crystal, case, functional, mean length of the Ru–O bonds joining the added atoms to the substrate [Å]
hcp Ru(0001) with one adsorbed O atom per cell, 101 Å² surface cell, r²SCAN, 1.99